Computed values

Σ33 (714)[11-2] symmetric tilt grain boundary in diamond-cubic Si
functional: r2SCAN
remark: from thin grains and few k-points, so it can be tenths of an eV off; may depend on the cell's size
highest occupied level relative to the bulk valence band maximum: -0.04 eV
lowest empty level relative to the bulk conduction band minimum: 0.17 eV